With r2SCAN+D3(BJ), we obtain for beryllium tin lead antimonide (Be$_2$SnPbSb$_4$) (space group I-4, tetragonal) (remark: doubtful: it includes the strain energy of another functional's geometry) an excess enthalpy over a mechanical mixture of I-42d BeSnSb$_2$ and I-42d BePbSb$_2$ of 1.032 meV per atom.